compound; symmetry; system; theory; remark; result
protonolysis reaction SiBr(NH2)3(g) + NH3(g) → Si(NH2)4(g) + HBr(g); -; -; PBE0-D3(BJ)//ωB97X-D3(BJ); the same calculation in ωB97M-V missed its lab check on activation energies; transition-state enthalpy at 298 K (relative to the separated reactants, singlet path, step 1 of 2) 44.8 kJ/mol
SiMe3(NMe2) adsorbed on GaAs(100)-(2×2), ending in As-S pairs; -; coverage 0.78 per nm², intact; r2SCAN+rVV10; -; "shortest nonbonded distance from adsorbate N to surface As 3.01 Å; largest change in Si-N bond length on adsorption 0.024 Å; largest change in C-H bond length on adsorption 0.011 Å"
amorphous In-Ga-Zn oxide (In:Ga:Zn = 1:4:1); -; "O atom (bonded to 2 Ga and 1 Zn; 3.07 Å from the defect) at an O vacancy holding two H (charge +2; as one H on metal and a hydroxyl; the missing O was bonded to 3 Ga and 1 Zn; nearest metals Ga at 1.8 Å, Ga at 2.0 Å, Ga at 2.4 Å, Zn at 2.7 Å and Ga at 3.5 Å)"; HSE06 on r2SCAN geometries; "such values missed their lab check; a learned potential made the glass"; quadrupole coupling C_Q of ¹⁷O 6.05 MHz
reaction Hf(CH3O)(MeCp)* → Hf(MeCp)* + CH3O* on Si-terminated HfSi(210) (axes b < c < a); -; -; harmonic transition-state theory on r2SCAN+rVV10//rev-vdW-DF2; the same calculation in rev-vdW-DF2 missed its lab check on barriers; "log10 of the forward rate constant in s⁻¹ (200 °C) -6.9; log10 of the forward rate constant in s⁻¹ (300 °C) -3.4; log10 of the forward rate constant in s⁻¹ (400 °C) -0.9; log10 of the backward rate constant in s⁻¹ (300 °C, per site at unit coverages) 5.9"
bare monoclinic-phase HfO2 (-111) substrate; -; O atom (bonded to C, and to Hf of the surface) of intact adsorbed CF3COOH, coverage 0.76 per nm²; PBEsol ΔSCF on r2SCAN+rVV10 geometries; "its lab check passed, but had no case like this; at best metastable, as a reacted form is lower; a bond of the surface opens"; "core-level O 1s binding energy (from the vacuum level of the adsorbate-free surface, calibrated to one measured line) 536.80 eV; core-level O 1s binding-energy shift (relative to the substrate's own line) 1.15 eV"
monoclinic O2Zr; P21/c; Ca_Zr–Nb_Zr complex, in its lowest form at each charge; HSE06 hybrid DFT; "its two charges lie on unlike sites or axes; not checked against measurements"; "transition level above valence band (-1/-2) 4.26 eV; pressure coefficient of the transition level's height above the valence band (-1/-2) 11 meV/GPa; pressure coefficient of the transition level's depth below the conduction band (-1/-2) -15 meV/GPa"
amorphous oxide of In and Zn in the atomic ratio 1:3; -; "O atom (bonded to 2 In and 2 Zn; 2.19 Å from the defect) at an O vacancy (charge +2; the missing O was bonded to 1 In and 2 Zn; nearest metals Zn at 2.2 Å, In at 2.2 Å, Zn at 2.2 Å, Zn at 2.5 Å and Zn at 2.8 Å)"; LAK on r2SCAN geometries; "such values missed their lab check; a learned potential made the glass"; quadrupole coupling C_Q of ¹⁷O 2.12 MHz
H-covered 4H-SiC(0001) with bilayer steps, apart from the reacting sites; -; "reaction SiH3* + H* → SiH2* + H2(g) (elimination from an adsorbed fragment; the group's H leaves with the other site's H) at an atom of a step's edge and a top atom bonded to it (C-SiH3 and Si-H), 2.62 nm² cell"; transition-state theory on rev-vdW-DF2//r2SCAN+rVV10; not checked against measurements; "log10 of the rate constant of crossing the barrier in s⁻¹ (from the start of the path, 1100 °C) 2.7; log10 of the rate constant of crossing the barrier in s⁻¹ (from the start of the path, 1350 °C) 4.4; log10 of the rate constant of crossing the barrier in s⁻¹ (from the start of the path, 1600 °C) 5.7"